Simulation summary

Zn and Zr co-doped wurtzite GaN (25% and 25% of cation sites, respectively), stress-free, one quasi-random Ga24Zn12Zr12N48 cell
functional: DFT-LDA
remark: the same calculation in r2SCAN+rVV10 missed its lab check
in-plane optical dielectric constant (perpendicular to c): 6.97
ε∞ parallel to c: 7.13

wurtzite GaN with In on 8.33% of the cation sites, (0001) film at 0% biaxial strain, one quasi-random Ga44In4N48 cell
functional: DFT-LDA
remark: the same calculation in r2SCAN+rVV10 missed its lab check
in-plane optical dielectric constant (perpendicular to c): 5.84
ε∞ parallel to c: 6.02

wurtzite AlN with Hf on 2.08% of the cation sites and C on 2.08% of the anion sites, stress-free, one quasi-random Al47HfCN47 cell
functional: DFT (PBEsol)
remark: the same calculation in r2SCAN+rVV10 missed its lab check
in-plane optical dielectric constant (perpendicular to c): 4.67
ε∞ parallel to c: 4.95

Zn and Ta co-doped wurtzite AlN (4.17% and 2.08% of cation sites, respectively), stress-free, one quasi-random Al45Zn2TaN48 cell
functional: r2SCAN+rVV10
remark: this method missed its lab check
in-plane optical dielectric constant (perpendicular to c): 4.35
ε∞ parallel to c: 4.58